{"formula": "2D heterostructure HfS3/Bi2Te2S", "xc": "r2SCAN+rVV10 with HSE06 band edges", "CBO (HfS3 relative to Bi2Te2S) [eV]": 0.388}
{"formula": "2D heterostructure Bi2Te2Se/ZrS3", "xc": "r2SCAN+rVV10 with HSE06 band edges", "CBO (Bi2Te2Se relative to ZrS3) [eV]": -0.488}
{"formula": "2D heterostructure SnS/Bi2Te2S", "xc": "r2SCAN+rVV10 with HSE06 band edges", "remark": "unreliable, as it has next to no gap", "CBO (SnS relative to Bi2Te2S) [eV]": 1.974}
{"formula": "2D heterostructure Bi2Se3/GeSe", "xc": "r2SCAN+rVV10 with HSE06 band edges", "remark": "unreliable, as it has next to no gap", "CBO (Bi2Se3 relative to GeSe) [eV]": -2.210}